DFT (PBEsol) run on InGaS2Te in Imm2 finished: effective mass of electrons = 0.21 m0
DFT (PBE) run on rutile-type ruthenium oxide finished: density of states N(E) averaged over approximately E_F ± 0.2 eV = 0.596 states/eV per atom
DFT (PBEsol) run on Mg4Zn3O7 in R-3m, ordered R-3m structure with 29% unlike-atom pairs finished: ρ = 5.053 g/cc, mean NN distance = 2.110 angstrom, a-axis length = 3.000 angstrom, c-axis length = 51.27 angstrom
PBE0 run on ruthenium diselenide in Pnnm finished: calculated VBM–CBM gap = 2.04 eV; vs expt.: RuSe2 (Pa-3): band gap 0.9 eV